Computed values

DFT-PBEsol gives a Ba2CoN2(001) slab [I4/mmm, tetragonal] (t_film = 19.0 Å) (remark: doubtful) a magnetocrystalline anisotropy constant times film thickness, K·t (positive for an easy axis) of 0.246 mJ/m².